First-principles data

Mn2Co4Zn3 in P-3m1 by r2SCAN => manganese 3d density of states at the Fermi energy per eV per manganese atom 0.43, cobalt 3d density of states at the Fermi energy per eV per cobalt atom 1.29, zinc 3d density of states at the Fermi energy per eV per zinc atom 0.034
SnP2O6 in Pbca, No. 61 by r2SCAN+rVV10 => 5s-projected electron count per Sn site in the occupied bands 1.7, band center ε_5s − E_VBM of occupied Sn states -2.96 eV, 5p-projected electron count per Sn site in the occupied bands 1.0, band center ε_5p − E_VBM of occupied Sn states -3.62 eV, 3p-projected electron count per P site in the occupied bands 1.1, band center ε_3p − E_VBM of occupied P states -6.65 eV
NHXeSF11As in P-1, No. 2 by r2SCAN+rVV10 => electric field gradient Vzz at As 3.24 ×10²¹ V/m², quadrupole asymmetry parameter for arsenic 0.11, As quadrupolar coupling magnitude 24.3 MHz, max. NQR freq. (As) 12.2 MHz, electric field gradient Vzz at N -13.0 ×10²¹ V/m², quadrupole asymmetry parameter for nitrogen 0.86
MgCaGe in Pnma, No. 62 by r2SCAN => electron effective mass 0.55 m_e